DFT results

[HSE06 on r2SCAN geometries] a-InGaZnO4 obtained at a quenching rate of 270 K ps⁻¹, Zn atom (bonded to 4 O at 1.92 to 2.14 Å), quenched structure 6, no defects (remark: such values missed their lab check; a learned potential made the glass): zinc-67 quadrupolar coupling C_Q = 24.3 MHz